Calculated properties

compound	space group	case	method	remark	ionization potential [eV]
potassium trifluorostannate(II) (KSnF$_{3}$)	#148	(10$\bar{1}$1) face, 10.7-Å-thick slab	DFT-r2SCAN	-	5.2
ordered Rb$_{0.5}$Li$_{0.5}$Br (100) surface	#71	8.5-Å-thick slab	PBEsol+D3	-	6.1
barium zincate (BaZnO$_{2}$)	#33	(100) face, 9.5-Å-thick slab	DFT-r2SCAN	-	2.7
CrLaS$_{3}$ (001) surface	#62	19.4-Å-thick slab	DFT-r2SCAN	-	4.7
Fe2HfF8	I-42m	(110) surface, 3.5 Å film	DFT-PBEsol	doubtful: the cell isn't fully relaxed	6.1
RhNaS$_{2}$ (11$\bar{2}$0) surface	#164	10.8-Å-thick slab	WC	-	4.6
B$_{5}$P$_{2}$AsSb$_{2}$ (100) surface	#5	11.5-Å-thick slab	SG4	-	4.7
lithium zirconate (Li$_{2}$ZrO$_{3}$)	#65	(010) face, 19.0-Å-thick slab	MVS	-	6.4
Bi$_{2}$S$_{2}$Se (010) surface	#71	5.5-Å-thick slab	DFT (LDA)	-	5.5
Sn2PtSe6	P-31m	sheet, 2 layers	optB88-vdW	-	6.0
CuC$_{3}$NH$_{4}$I	#2	atomically thin sheet, 1L nanosheet	DFT (LDA)	-	4.6
vacancy-ordered double perovskite rubidium hexabromopalladate (110) surface	#225	7.3-Å-thick slab	r2SCAN+D3(BJ)-ATM	-	6.7
IrRb$_{4}$O$_{4}$ (010) surface	#12	6.5-Å-thick slab	HSE03	-	2.0
InTlSe	-	slab cut parallel to the (100) plane, approximately 11 Å thick, indexed in the ordered unit cell, with K on the outermost Tl sites	vdW-DF2	-	2.2
Cu$_{2}$MgGeSe$_{4}$ (100) surface	#121	5.7-Å-thick slab	HISS	-	6.5
Sr$_{2}$SbBr (001) surface	#141	10.0-Å-thick slab	HISS+SOC	-	4.2